Simulation summary

Experimentally, KTaO3 (Pm-3m) has a = 3.98 Å (cubic) and a density of 7.015 g/cm³ (cubic, single crystal).
Q: What does HSE give for cubic perovskite KTaO3?
A: The lattice constant a is 3.986 Å, the density is 7.027 g/cm³ and the mean distance to the nearest neighbour is 2.158 Å.

Task: estimate the GGA-PBEsol result for MnCo4Pt (P2/m) (under uniaxial strain of +1.5% in the [100] direction).
Answer: lattice constant a 4.445 Å, lattice constant b 2.564 Å, lattice constant c 6.177 Å, density 11.46 g/cm³, mean distance to the nearest neighbour 2.455 Å and shortest distance from Co to its first shell of neighbours 2.395 Å

Task: estimate the GGA-PBEsol result for Ca2MgSbBi (Cmc2_1).
Answer: lattice constant a 4.690 Å, lattice constant b 17.49 Å, lattice constant c 7.186 Å, density 4.905 g/cm³ and mean distance to the nearest neighbour 2.998 Å

Task: estimate the GGA-PBEsol result for Ru3CoCu6Al2 (Cm).
Answer: lattice constant a 13.35 Å, lattice constant b 3.967 Å, lattice constant c 6.250 Å, density 9.021 g/cm³, mean distance to the nearest neighbour 2.469 Å and β of the conventional cell 117.5 °